* GaO₄Sb (C2/m): DFT-r2SCAN static dielectric constant 12